First-principles data

formula & space group & system & theory & remark & result \\
\hline
cubic Rb$_2$KHoF$_6$ & Fm-3m & p-type conduction & r2SCAN with spin–orbit coupling & The holes are so heavy that they may hop rather than move in bands, which the calculation assumes & highest power factor over relaxation time (300 K) 28 ×10¹⁰ W/(m K² s); highest power factor over relaxation time (600 K) 26 ×10¹⁰ W/(m K² s); highest power factor over relaxation time (900 K) 22 ×10¹⁰ W/(m K² s) \\
Ba4HfTi3O12 & I4mm & electrons & HSE06 with spin–orbit coupling & - & highest power factor over relaxation time (with a coefficient of at least 100 microvolt per K, 300 K) 7.3 ×10¹⁰ W/(m K² s) \\
monoclinic Sr$_2$LaNbO$_6$ & P2$_1$/c & conduction electrons & r2SCAN with spin–orbit coupling & - & highest power factor over relaxation time (with a coefficient of at least 100 microvolt per K, 300 K) 17 ×10¹⁰ W/(m K² s) \\
tetragonal Rh$_2$MoO$_6$ & P4$_2$/mnm & conduction electrons & HSE06 with spin–orbit coupling & - & highest power factor over relaxation time (with a coefficient of at least 100 microvolt per K, 300 K) 3.5 ×10¹⁰ W/(m K² s); highest power factor over relaxation time (with a coefficient of at least 100 microvolt per K, 600 K) 18 ×10¹⁰ W/(m K² s) \\
Ba2HfSnO6 & Fm-3m & holes & r2SCAN with spin–orbit coupling & - & highest power factor over relaxation time (300 K) 35 ×10¹⁰ W/(m K² s); highest power factor over relaxation time (600 K) 59 ×10¹⁰ W/(m K² s); highest power factor over relaxation time (900 K) 71 ×10¹⁰ W/(m K² s) \\
monoclinic Mg$_3$Hf$_2$TiN$_6$ & C2/m & p-type conduction & r2SCAN with spin–orbit coupling & The undoped crystal's own electrons and holes change the coefficient by 10 μV/K or more up to 10¹⁸ per cm³ at 900 K, and the second set's often at heavier doping and lower temperature too. Those values hang on the gap, and on giving electrons and holes the same relaxation time. r2SCAN usually makes a gap too narrow. HSE06 gives these bands a gap of 1.73 eV & highest power factor over relaxation time (with a coefficient of at least 100 microvolt per K, 300 K) 14 ×10¹⁰ W/(m K² s) \\
tetragonal AgAlSnSe$_4$ & I-4 & conduction electrons & r2SCAN with spin–orbit coupling & - & highest power factor over relaxation time (with a coefficient of at least 100 microvolt per K, 300 K) 1.9 ×10¹⁰ W/(m K² s); highest power factor over relaxation time (with a coefficient of at least 100 microvolt per K, 600 K) 7.9 ×10¹⁰ W/(m K² s) \\
tetragonal ordered BaZr$_{0.125}$Ti$_{0.875}$O$_3$ & I4mm & conduction electrons & HSE06 with spin–orbit coupling & - & highest power factor over relaxation time (300 K) 7.0 ×10¹⁰ W/(m K² s); highest power factor over relaxation time (600 K) 14 ×10¹⁰ W/(m K² s); highest power factor over relaxation time (900 K) 21 ×10¹⁰ W/(m K² s) \\
tetragonal CaLa$_2$S$_2$F$_4$ & I4/mmm & conduction electrons & r2SCAN with spin–orbit coupling & - & highest power factor over relaxation time (300 K) 4.7 ×10¹⁰ W/(m K² s); highest power factor over relaxation time (600 K) 11 ×10¹⁰ W/(m K² s); highest power factor over relaxation time (900 K) 16 ×10¹⁰ W/(m K² s) \\
tetragonal BaSrTiO$_4$ & I4mm & p-type conduction & HSE06 with spin–orbit coupling & - & highest power factor over relaxation time (300 K) 28 ×10¹⁰ W/(m K² s); highest power factor over relaxation time (600 K) 46 ×10¹⁰ W/(m K² s); highest power factor over relaxation time (900 K) 51 ×10¹⁰ W/(m K² s) \\
monoclinic ordered Mg$_{0.5}$Zn$_{0.5}$SO$_4$ & P2$_1$/c & p-type conduction & r2SCAN with spin–orbit coupling & - & highest power factor over relaxation time (300 K) 27 ×10¹⁰ W/(m K² s); highest power factor over relaxation time (600 K) 29 ×10¹⁰ W/(m K² s); highest power factor over relaxation time (900 K) 27 ×10¹⁰ W/(m K² s) \\
Ag2Al2Te3S & C2 & electrons & r2SCAN with spin–orbit coupling & - & highest power factor over relaxation time (300 K) 2.0 ×10¹⁰ W/(m K² s); highest power factor over relaxation time (600 K) 8.2 ×10¹⁰ W/(m K² s); highest power factor over relaxation time (900 K) 19 ×10¹⁰ W/(m K² s) \\